Computed values

- Be3CdHg3S7 (R3m, #160): DFT-PBEsol (remark: doubtful: the gap is so narrow that the bands may be inverted) directionally averaged hole effective mass (harmonic mean) 0.218 m0
- AsHf6MnP (P-6, #174), ferromagnetic (10-10) planes stacked antiferromagnetically: DFT-PBEsol density of states within about 0.4 eV of the Fermi energy 0.806 states/eV per atom
- AgAu4Hf (C2/m, #12): GAM density of states within about 0.2 eV of the Fermi energy 0.477 states/eV per atom
- Ni5AuIn2 (I4/mmm): DFT-PBEsol (remark: doubtful) electron spin polarization in an energy window around E_F -18.00 %
- Ca2FeO3Cl (P4/nmm): r2SCAN+D3(BJ) heat of formation -2.6 eV per atom
- MnNiSeS (Pmm2), +2% uniaxial strain along [010]: DFT-HSE06 density of states within about 0.2 eV of the Fermi energy 0.243 states/eV per atom, ⟨v_F⟩ 6.952 10⁵ m/s
- Ba2Ca2Zn2AsPBi2 (Cm), at 3 GPa: DFT-HSE06 volume per atom 28 Å³ per atom
- Nb4WCr3N4 (Amm2), -0.5% uniaxial strain along [100]: DFT-PBEsol volume per atom 11 Å³ per atom
- HgMg4Se2Te3 (R3m, #160), -0.8% axial strain in the [11-20] direction: AM05 computed lowest direct bandgap 0.946 eV
- LaO6OsSb (P312, #149): DFT (LDA) maximum local spin moment 1.337 μ_B
- CdIrSn2 (Cmcm, #63): DFT-r2SCAN volume per atom 21 Å³ per atom
- Hf2InP (P63/mmc, #194), under biaxial strain of +1.5% in the (0001) plane: SCAN+rVV10 computed electronic band gap 0.0 eV